First-principles data

Calculations on an ordered monolayer of the phosphonic acid C6H7O3P (R-PO(OH)2 → RPO3* + H2, R = phenyl) on bare Co(0001) (4.76 molecules per nm², 2 per cell) with BEEF-vdW on rev-vdW-DF2 geometries (remark: not checked against measurements; uncertain by about 0.2 μB) yield a spin moment change Δms of the FM slab on coating of 0.5 μB per molecule.